{"formula": "otherwise H-covered Si(110)", "case": "band of the rock of SiH2 bonded to Cl and Ge (one mode per cell) at the reacting site before the step SiH2Cl* → SiH* + HCl(g) (at two bonded surface atoms (Ge-SiH2Cl and Ge-H)), 1.3 nm² cell", "xc": "rev-vdW-DF2", "remark": "not checked against measurements", "surface-normal component of the infrared intensity per cell [km/mol]": 0.3}
{"formula": "bare Ru(0001)", "case": "band of the Al-Cl stretch of Cl bonded to Al (one mode per cell) at the reacting site after the step AlCl3 → AlCl2* + Cl*, 1.0 nm² cell", "xc": "rev-vdW-DF2", "remark": "such values missed their lab check in r2SCAN+rVV10; the product may have lower forms", "ω_harm [cm⁻¹]": 533}
{"formula": "isolated Ga atom dissolved in borosilicate glass (B/Si = 4/15)", "case": "charge +3, Fermi level at mid-gap, mean over cells' lowest sites", "xc": "r2SCAN+rVV10 on r2SCAN geometries", "remark": "not checked against measurements; the glass is a bond-switching model", "E_sol vs. bulk Ga [eV]": 7.34, "solution energy relative to an isolated Ga atom [eV]": 4.31}
{"formula": "amorphous In-Ga-O with In:Ga = 3:1", "case": "O atom (bonded to 2 In and 1 Ga at 1.83 to 2.15 Å), defect-free, quenched sample 3", "xc": "HSE06 on r2SCAN geometries", "remark": "such values missed their lab check; a learned potential made the glass", "¹⁷O quadrupole coupling constant (C_Q) [MHz]": 4.79}
{"formula": "InGaZnO4 quenched into the amorphous state at 270 K ps⁻¹", "case": "In atom (bonded to 6 O; 3.47 Å from the defect) at interstitial H (charge -1; as a hydroxyl; nearest metals Ga at 2.2 Å, In at 2.6 Å, In at 2.6 Å, Zn at 2.9 Å and In at 3.4 Å)", "xc": "r²SCAN", "remark": "such values missed their lab check, which had only other elements; a learned potential made the glass; it may ionize in a larger cell; metals trap two of the electrons, and in HSE06 such forms are almost never as stable as charge +1; the sign means little, as η is near 1", "¹¹⁵In quadrupolar coupling constant C_Q [MHz]": 195, "quadrupolar asymmetry parameter η_Q": 0.99}
{"formula": "bare α-quartz SiO2(0001), closed by siloxane bridges", "case": "recoil ejection of Si from the surface, kick along the outward normal to the Si atom, which has 4 Si-O bonds to the surface and lies 0.63 Å below the highest atom, 1.44 nm² cell at 0 K, one trajectory after a recoil of 26.31 eV", "xc": "r2SCAN molecular dynamics", "magnetization integrated over the atomic spheres of the Si at 4.09 fs [Bohr magnetons]": 0.00, "magnetization integrated over the atomic spheres of the Si at 8.5 fs [Bohr magnetons]": 0.19, "magnetization integrated over the atomic spheres of the Si at 12.36 fs [Bohr magnetons]": 0.29, "magnetization integrated over the atomic spheres of the Si at 17.46 fs [Bohr magnetons]": 0.02, "magnetization integrated over the atomic spheres of the Si at 23.36 fs [Bohr magnetons]": 0.02, "magnetization integrated over the atomic spheres of the Si at 29.18 fs [Bohr magnetons]": 0.07}
{"formula": "gas-phase reaction Ba(EtCp)2 → Ba(EtCp) + EtCp", "xc": "a collision-limit estimate on ωB97M(2)//PBE0-D3(BJ)", "remark": "not checked against measurements", "upper bound on log10(k∞/s⁻¹) at 200 °C": -20.5, "upper bound on log10(k∞/s⁻¹) at 300 °C": -13.3, "upper bound on log10(k∞/s⁻¹) at 400 °C": -8.2}
{"formula": "bond scission in Ta(CH3O)3(NH)* to give Ta(CH3O)3* and NH* on the N-terminated ε-TaN(10-11) slab", "xc": "harmonic transition-state theory on r2SCAN+rVV10//rev-vdW-DF2", "remark": "the same calculation in rev-vdW-DF2 missed its lab check on barriers; the saddle has no imaginary mode on a rigid slab", "log10 k_f(200 °C) in s⁻¹": 7.4, "log10 k_f(300 °C) in s⁻¹": 8.4, "log10 k_f(400 °C) in s⁻¹": 9.2, "log10(k_rev/s⁻¹) at 300 °C, per site at unit coverages": 7.4}
{"formula": "polar o-phase of Hf0.5Zr0.5O2 (Pca2₁)", "case": "(111) film at +3% biaxial strain, one quasi-random Hf16Zr16O64 cell, uniform polarization reversal through the tetragonal structure", "xc": "r2SCAN+rVV10", "remark": "not checked against measurements; the tetragonal structure is no minimum here, so the path may pass by others", "ferroelectric switching barrier [meV per formula unit]": 30.9, "half the switched polarization along c [μC cm⁻²]": 43.5, "spontaneous polarisation normal to the film surface, P_s,⊥ [μC cm⁻²]": 24.5}
{"formula": "an isolated pair of neutral Be and Ca atoms", "case": "lowest electronic state found, spin-unrestricted", "xc": "scalar-relativistic MP2", "remark": "unlike r2SCAN's", "difference between the numbers of majority- and minority-spin electrons at 0.125 Å": 2, "difference between the numbers of majority- and minority-spin electrons at 0.3 Å": 0.00, "difference between the numbers of majority- and minority-spin electrons at 2.4 Å": 0.00}
{"formula": "alpha-zirconium", "sg": "P63/mmc, hexagonal", "case": "r2SCAN structure", "xc": "HSE06 + Boltzmann transport with a constant mean free path", "remark": "the same calculation in r2SCAN missed its lab check", "apparent carrier conc. n_Hall at 295 K (from magnitude of avg. R_H) [×10²² cm⁻³]": 4.08, "295 K Hall mobility per nm of MFP [cm² V⁻¹ s⁻¹]": 0.999}
{"formula": "HF2⁻-mediated Si–N bond breaking in the Si(OH)3-NHSi(OH)3 cluster model of silicon nitride in water", "case": "3 further explicit waters, etchant at 1 mol/L, associative path", "xc": "ωB97M-V/SMD//B3LYP-D4", "remark": "this method missed its lab check", "ΔE_elec of the reactant complex vs. separated reactants [kJ mol⁻¹]": -73.3, "E_el(TS1, Si-F formation) − E_el(separated reactants) [kJ mol⁻¹]": -42.5, "electronic energy of the adduct intermediate relative to the separated reactants [kJ mol⁻¹]": -106.4, "electronic energy ΔE of the second TS (rupture of the Si–N bond) measured from the separated reactants [kJ mol⁻¹]": -89.9, "ΔE_elec of the product complex vs. separated reactants [kJ mol⁻¹]": -122.0}